Calculated properties

With r2SCAN+SOC, we obtain for AlInGa2As3Sb in Amm2 an enthalpy of formation of -0.36 eV/atom.
With MACE-MPA-0 (machine-learned potential), we obtain for ZnCuNb in Cmcm an enthalpy of formation of 0.03 eV/atom.
Calculations on Au4NaRbP2 in I-4 with PBEsol yield an enthalpy of formation of -0.24 eV/atom.
With HSE06, we obtain for In2Ga3N3Bi2 in R3m an enthalpy of formation of -0.03 eV/atom.
With PBEsol, we obtain for AgNi3Fe2 in P4/mmm an enthalpy of formation of 0.07 eV/atom.
Calculations on Ca2SrAs2P in Amm2 with PBEsol yield an enthalpy of formation of -1.09 eV/atom.
With PBEsol, we obtain for GaCa5 in P4/mmm an enthalpy of formation of -0.15 eV/atom.
Calculations on Pt2NbAl in P4/mmm with PBEsol yield an enthalpy of formation of -0.84 eV/atom.